Calculated properties

## chalcopyrite AgInSe$_{2}$(110) slab in I$\bar{4}$2d, no. 122, 10.9 Å thin film
HSEsol results
electron affinity: 4.5 eV

## Al$_{3}$GaPSb$_{3}$ in Pm, no. 6
r²SCAN+rVV10 results
remark: doubtful: it includes the strain energy of another functional's geometry
formation energy: -0.3 eV per atom

## AsB$_{3}$N$_{2}$(100) slab in Imm2, no. 44, 5.7 Å thin film
DFT-PBE results
mean distance to the nearest neighbour: 1.535 Å
distance between the film's outermost nuclei: 8.094 Å
shortest distance between two atoms: 1.426 Å

## MoRu$_{4}$ in P$\bar{6}$m2, no. 187, Co$_{\mathrm{Ru}}$ center (site 3 of 5), doped with 12.5% cobalt
DFT-PBEsol results
remark: doubtful
net spin moment of the cell: 1.083 μB

## GeO$_{8}$Pb$_{2}$Si in Pm, no. 6
DFT (LDA) results
formation energy: -1.7 eV per atom

## MnCoB2 in Pmc21
DFT-r2SCAN results
density of states within about 0.4 eV of the Fermi level: 0.446 states/eV per atom
spin polarisation near the Fermi level: -45.12 %
largest spin moment on one atom: 2.026 μB

## ordered Al₀.₅Ga₀.₅Cl₃ in C2, No. 5
PBE+D3(BJ) results
density: 2.815 g/cm³
mean distance to the nearest neighbour: 2.338 Å
lattice constant a: 5.995 Å
lattice constant b: 10.38 Å
lattice constant c: 6.185 Å
β of the conventional cell: 108.4 °

## HfO$_{4}$Ti(001) slab in P$\bar{4}$2$_{1}$m, no. 113, 6.2 Å thin film
DFT-PBEsol results
ionization potential: 7.3 eV